Calculated properties

compound & case & method & remark & Hf 4f7/2 XPS peak position on a binding-energy scale zeroed at the adsorbate-free surface's vacuum level and calibrated with one measured line [eV] \\
\hline
zinc-blende ZnS(110), with one H2S for each top Zn, a third of them split into SH and H & Hf atom (in Cl3Hf; bonded to 3 Cl, and to 3 S of the surface) of the adsorbed product of the step S-H* + HfCl4 → S-HfCl3* + HCl, θ = 0.82 nm⁻² & r2SCAN ΔSCF on r2SCAN+rVV10 geometries & its lab check passed, but had no case like this; the surface is metastable, as it has a lower form; its calibration, in a metal, may not carry over; the product may have lower forms; less sure, as electrons probably drifted into a level that the hole pulls down; less sure for a transition metal in a compound & 21.91 \\
clean (001)-oriented monoclinic HfO2 surface & surface Hf atom (bonded to 5 O, and to O of the adsorbate; 0.8 Å below the adsorbate-free surface's top heavy atom) beside reacted O3 (split into O2 (on Hf) and O (on Hf and O)), θ = 0.95 nm⁻² & r2SCAN ΔSCF on r2SCAN+rVV10 geometries & its lab check passed, but had no case like this; the surface is metastable, as it has a lower form; its calibration, in a metal, may not carry over; other products may be lower; less sure for a transition metal in a compound & 22.00 \\